{"compound": "Hf6NO(10-10)", "space_group": "R-3, #148", "system": "8.0 Å thick film", "method": "DFT (r2SCAN)", "E_surf [J m⁻²]": 2.3}
{"compound": "NbReS2Te2", "space_group": "Imm2", "system": "(110) surface, 15.3 Å film", "method": "hybrid DFT (HSE06)", "remark": "doubtful: it includes the strain energy of another functional's geometry", "E_surf [J m⁻²]": 0.4}
{"compound": "Al2CuAg2(010)", "space_group": "Imm2, #44", "system": "3.8 Å thick film", "method": "PET-OMat-S (machine-learned potential)", "E_surf [J m⁻²]": 1.1}
{"compound": "Rh4Ir5(001)", "space_group": "I4/mmm, #139", "system": "3.8 Å thick film", "method": "r2SCAN+SOC", "remark": "doubtful: it includes the strain energy of another functional's geometry", "E_surf [J m⁻²]": 2.9}
{"compound": "MgSc5Se6", "space_group": "C2/m", "system": "(010) surface, 5.7 Å film", "method": "DFT (PBEsol)", "E_surf [J m⁻²]": 1.0}
{"compound": "ordered Cd0.25Hg0.5Zn0.25S(100)", "space_group": "I-42m, #121", "system": "14.3 Å thick film", "method": "DFT (r2SCAN)", "E_surf [J m⁻²]": 0.7}
{"compound": "chromium diboride(11-20)", "space_group": "R-3m, #166", "system": "4.3 Å thick film", "method": "DFT (r2SCAN)", "remark": "doubtful: it includes the strain energy of another functional's geometry", "E_surf [J m⁻²]": 3.4}
{"compound": "SnAu3Mg2Sr3(010)", "space_group": "Amm2, #38", "system": "13.5 Å thick film", "method": "DFT (PBEsol)", "E_surf [J m⁻²]": 0.8}
{"compound": "Ca3Sr2Ba(110)", "space_group": "P4/mmm, #123", "system": "9.7 Å thick film", "method": "r2SCAN+SOC", "remark": "doubtful: the cells may differ in a second way, such as a distortion that only some of them made, so their differences needn't come from the stated change", "E_surf [J m⁻²]": 0.4}
{"compound": "CoMoVTi(110)", "space_group": "P4mm, #99", "system": "6.4 Å thick film", "method": "DFT (r2SCAN)", "E_surf [J m⁻²]": 2.5}
{"compound": "Sn2SrAs2(11-20)", "space_group": "R-3m, #166", "system": "6.3 Å thick film", "method": "hybrid DFT (HSE06)", "remark": "doubtful: it includes the strain energy of another functional's geometry", "E_surf [J m⁻²]": 0.5}
{"compound": "PdPtLa2(11-20)", "space_group": "R-3m, #166", "system": "8.4 Å thick film", "method": "PET-MAD-S 1.6 (machine-learned potential)", "E_surf [J m⁻²]": 1.0}
{"compound": "ordered In0.25Al0.75P0.5Sb0.5(11-20)", "space_group": "P3m1, #156", "system": "6.3 Å thick film", "method": "HISS+SOC", "remark": "doubtful: it includes the strain energy of another functional's geometry", "E_surf [J m⁻²]": 0.7}
{"compound": "Cu3NiCo3(100)", "space_group": "I4mm, #107", "system": "6.2 Å thick film", "method": "DFT (r2SCAN)", "E_surf [J m⁻²]": 2.2}
{"compound": "Sc2InN", "space_group": "P63/mmc", "system": "(10-10) surface, 11.2 Å film", "method": "DFT (PBEsol)", "E_surf [J m⁻²]": 1.8}
{"compound": "Al3IrHf3Si2(10-10)", "space_group": "P-62m, #189", "system": "22.7 Å thick film", "method": "DFT (PBEsol)", "E_surf [J m⁻²]": 1.7}